Computed values

At the r2SCAN on r2SCAN+rVV10 geometries level, the reaction Si-O + H2O → Si-OH + H-O of one molecule with one Si-O bond in Y₂Si₂O₇ glass (for cleavage of one typical Si–O bond of length 1.62 Å, Si center bound to 4 O, departing O bound to 1 Si and 2 Y, angles at O of 96° and 122° to the bond) (remark: the same calculation in r2SCAN+rVV10 missed its lab check on reaction energies; a learned potential made the glass; other bonds change too; the search is unsure in glasses with a metal; the molecule splits at another bond first; the attacked bond doesn't fully break) shows a ΔrE relative to the infinitely separated molecule and glass, negative if exoergic of 1.22 eV.
According to r2SCAN+rVV10//rev-vdW-DF2, the reaction CH3C(CH)C(CH2)CH2* + O* → CH3C(C)C(CH2)CH2* + OH* on Ru(10-15) (remark: not checked against measurements) has a surface reaction energy ΔE, each adsorbate in its own cell of -0.30 eV.
According to optB88-vdW//rev-vdW-DF2, the elementary step CH₂CHCH₂* + O* → CH₂CHCH* + OH* on Mo(110) (remark: not checked against measurements) has a surface reaction energy ΔE, each adsorbate in its own cell of 0.75 eV.
According to rev-vdW-DF2, the reaction Si3H8* + Cl* → SiH3SiH2SiH2* + HCl* on Si-terminated NiSi2(111) (remark: not checked against measurements) has a surface reaction energy ΔE, each adsorbate in its own cell of 0.67 eV.
According to rev-vdW-DF2//r2SCAN+rVV10, the reaction CH3* + H* → CH4(g) (recombinative desorption) at two neighbouring top atoms (Ga-CH3 and Ga-H) on Sc-substituted GaN(0001) (one Sc at the closest equivalent top-layer position with no bond to the reaction site, surface otherwise H-covered) (0.75 ML H coverage, 1.05 nm² surface cell) (remark: not checked against measurements; the surface rearranged as it relaxed) has a ΔE_rxn (separated products) of 2.94 eV, a reaction energy, final state = products on the surface before desorption of 2.72 eV and a ΔE_des of the gaseous product of 0.22 eV.
At the r2SCAN+rVV10//rev-vdW-DF2 level, splitting of RhCl(PF₃)* into RhCl* + PF₃* on the mixed aluminum/rhodium-terminated RhAl(110) surface (remark: this method puts whole depositions too far uphill) shows a surface reaction energy ΔE, each adsorbate in its own cell of 0.24 eV.
At the r2SCAN+rVV10//rev-vdW-DF2 level, the reaction CHOH* → HCO* + H* on Al-terminated Al3Ta(110) (remark: not checked against measurements) shows a surface reaction energy ΔE, each adsorbate in its own cell of -0.13 eV.
According to r2SCAN+rVV10//rev-vdW-DF2, the reaction SiClF* → SiCl* + F* on Ni/Si-terminated NiSi(111) (remark: not checked against measurements) has a surface reaction energy ΔE, each adsorbate in its own cell of -0.97 eV.
At the r2SCAN+rVV10//rev-vdW-DF2 level, *AlHI → *AlI + *H on the Al/Sc-terminated Al₃Sc(111) facet (remark: this method puts whole depositions too far uphill) shows a surface reaction energy ΔE, each adsorbate in its own cell of -0.29 eV.
At the HSE06-D3(BJ)//r2SCAN+rVV10 level, the reaction O-H* + WCl5 → O-WCl4* + HCl on amorphous Al₂O₃ surface with an OH density of 7.2 nm⁻² (1.11 nm² surface unit cell) (remark: not checked against measurements; one patch of a glass that a learned potential made; the slab has a lower form) shows an adsorbed-product state energy with respect to the isolated reactants of -2.36 eV, a reaction energy from the separated reactants to the separated products of -1.86 eV and a gaseous product desorption energy of 0.50 eV.
According to r2SCAN+rVV10//rev-vdW-DF2, CHNH₂_ad → NH₂_ad + CH_ad on ZrSi₂(021) (Si-term., c < a < b) (remark: not checked against measurements) has a surface reaction energy ΔE, each adsorbate in its own cell of -1.65 eV.
At the RPBE//rev-vdW-DF2 level, the conversion of adsorbed Ti(NH₂)Br₄ to adsorbed Ti(HBr)(NH)Br₃ on the N/Ti-terminated TiN(100) surface (remark: this method puts whole depositions too far uphill) shows a surface reaction energy ΔE, each adsorbate in its own cell of 1.13 eV.